Simulation summary

With HSE06, we obtain for Cd3Se2Te (P3m1) (+1.5% biaxial strain in the (0001) plane) a lattice constant a of 4.511 angstrom, a unit-cell edge length c of 21.52 angstrom, a ρ of 5.455 g/cm^3, an avg. NN distance rNN of 2.699 angstrom, a shortest Cd nearest-neighbour distance of 2.665 angstrom and a distance from Cd to its farthest first-shell neighbor of 2.851 angstrom. Calculations on Y2CuAgSe4 (Cm, no. 8) with LDA yield a cell volume per atom of 22.8 Å³/atom. With r2SCAN, we obtain for Cs3K2AgSb2 (R-3m, no. 166) (-4.5% (0001) biaxial strain, out-of-plane dimension fixed) (remark: without LO-TO splitting) a highest optical phonon frequency at Γ of 181 cm-1. Calculations on Cs2MoBr5 (P4/mmm, no. 123) with PBEsol (remark: not the ground state) yield a net magnetic moment μ of 0.38 μB per atom. With vdW-DF3-opt2, we obtain for ordered Cd0.8Zn0.2Te (Imm2, no. 44) (remark: doubtful: it includes the strain energy of another functional's geometry) a formation energy per atom of -0.37 eV/atom. Calculations on PdAu2In (P4/mmm, no. 123) with PET-OMat-S (machine-learned potential) yield a lowest zone-centre optic mode frequency (negative when imaginary) of 65.28 cm-1. With PBEsol+DMFT, we obtain for CsCl-type CoFe a max. long-lived d moment (PM state) of 2.415 μ_B and a maximum equal-time d-shell moment of 2.681 μ_B. Calculations on FeRu3Pt8 (C2/m, no. 12) with PBEsol (remark: not the ground state) yield an average distance d_avg from Ru to the 12 nearest atoms of 2.690 angstrom and an average distance d_avg from Fe to the 12 nearest atoms of 2.689 angstrom.